Computed values

- (10$\bar{1}$0) face of bare ruthenium, ordered monolayer of the carboxylic acid C5H10O2 (R-COOH → RCOO* + ½ H2, R = butyl), areal density 3.49 nm⁻², 2-molecule supercell: rev-vdW-DF2 (remark: this kind of calculation missed its lab check; such changes were mostly too negative) coating-induced work function change -1.28 eV
- (110) face of bare copper, ordered monolayer of the carboxylic acid C13H26O2 (R-COOH → RCOO* + ½ H2, R = dodecyl), areal density 4.46 nm⁻², 2-molecule supercell: optB88-vdW on rev-vdW-DF2 geometries (remark: this kind of calculation missed its lab check; such changes were mostly too negative; noisy by about 0.05 eV; a thicker slab binds a little more weakly) coating-induced work function change -0.47 eV
- (111) face of bare silver, ordered monolayer of the amine C8H19N (R-NH2 → RNH2*, R = octyl), areal density 4.63 nm⁻², 1-molecule supercell: BEEF-vdW on rev-vdW-DF2 geometries (remark: this kind of calculation missed its lab check; such changes were mostly too negative) coating-induced work function change -2.34 eV